Calculated properties

crystal & space group & case & functional & average volume per atom [Å3/atom] \\
\hline
W$_5$Ge$_3$ & P6$_3$/mcm & (0001) plane strained biaxially by +1.5% & PET-MAD-S 1.6 (machine-learned potential) & 15.5 \\
rock-salt SnAs & Fm-3m & - & PET-OMAD-S (machine-learned potential) & 23.3 \\
Au4InBi & R3 & - & DFT (LDA) & 19.8 \\
ordered Sn$_{1.5}$Ge$_{0.5}$C & I$\bar{4}$m2 & +2% uniaxial deformation along [110] & PET-OMAD-S (machine-learned potential) & 19.7 \\